1. barium yttrium oxide (BaY2O4) in Fd-3m: DFT (r2SCAN) lattice constant a 9.955 Å
2. stannite CZTSe, substitutional C on the Se site (C_{Se}), 1 in 16: DFT (r2SCAN) lattice constant a 5.591 Å, lattice constant c 11.43 Å, mean distance from the doped site to its 4 nearest neighbours 1.980 Å, change in volume per atom -3.370 %